* rock-salt MgSe (space group Fm-3m), -1.5% uniaxial strain along [111]: DFT-LDA calculated minimum vertical band gap 2.547 eV [experimental value: unstrained MgSe (zincblende, F-43m): band gap = 4.0 eV]